Computed values

RbSnPS4 (No. 11) was studied in r²SCAN+rVV10 shifted to the HSE06 gap, where its refractive index n for 589 nm light polarised almost normal to the a–b plane equals 2.50, its refractive index along the b axis at 589 nm equals 2.67 and its n(589 nm) at 9° from the a axis equals 2.74.
TiW3B4 (No. 25) was studied in r²SCAN, where its average Ti Bader charge equals 1.45 e, its average W Bader charge equals 0.72 e and its average B Bader charge equals -0.90 e.
Pd3Pt4In (No. 139) was studied in r²SCAN, where its CIE 1976 lightness equals 87, its a* coordinate in CIELAB color space equals 1, its CIE 1976 b* coordinate equals 4 and its CIELAB chroma C* equals 4.
Pd2PtCu2 (No. 65) was studied in r²SCAN, where its D(EF) with spin-orbit interaction equals 0.78 per eV per atom.